1T-NbS₂, uniaxial [112̄0] strain of +2%; PBEsol+DMFT; maximum PM-phase persistent d-shell moment: 0.165 μ_B; max. d-shell μ_inst: 1.676 μ_B; m*/m_band: 1.119
Co₂PtNi₂Al₅ in P4mm, tetragonal, ordered P4mm structure with 27% unlike-atom pairs; PBEsol+DMFT; maximum PM-phase persistent d-shell moment: 0.225 μ_B; max. d-shell μ_inst: 1.331 μ_B; m*/m_band: 1.282
Co₆N in P3̄1m, trigonal; PBEsol+DMFT; maximum PM-phase persistent d-shell moment: 0.681 μ_B; max. d-shell μ_inst: 1.597 μ_B; m*/m_band: 2.171
Hf2Zr2NbS10 in P3m1; PBEsol+DMFT; maximum PM-phase persistent d-shell moment: 0.284 μ_B; max. d-shell μ_inst: 1.694 μ_B; m*/m_band: 1.205
YRu3B2 in P6/mmm; PBEsol+DMFT; maximum PM-phase persistent d-shell moment: 0.091 μ_B; max. d-shell μ_inst: 1.504 μ_B; m*/m_band: 1.183
MnWP₂ in P6₃/mmc, hexagonal; PBEsol+DMFT; maximum PM-phase persistent d-shell moment: 1.338 μ_B; max. d-shell μ_inst: 2.252 μ_B; m*/m_band: 3.059
Ta₃Pd in Cmmm, orthorhombic; PBEsol+DMFT; maximum PM-phase persistent d-shell moment: 0.000 μ_B; max. d-shell μ_inst: 0.796 μ_B; m*/m_band: 1.004
Ir₅Cu₂Ni in R3̄m, rhombohedral; PBEsol+DMFT; maximum PM-phase persistent d-shell moment: 0.199 μ_B; max. d-shell μ_inst: 1.075 μ_B; m*/m_band: 1.084